Calculated properties

Crystal & Case & Theory & Nuclear quadrupole coupling constant (NQCC) of gallium-69 [MHz] & Quadrupolar asymmetry parameter ηQ & Spin-up minus spin-down electron count in the atom's Voronoi cell [electrons] & PAW-sphere s spin population of the atom [electrons] & p-orbital spin population in the atom's PAW sphere [electrons] & Nd↑ − Nd↓ in the atom's PAW sphere [electrons] \\
\hline
gallium mononitride & Ga-site Rh, charge +1, spin 1/2, about C1 symmetry, nucleus: Ga with 4 N at 1.94 to 1.99 Å, 3.24 Å from the atom with the most spin & HSE & 12.5 & 0.46 & 0.004 & 0.001 & 0.004 & 0.001 \\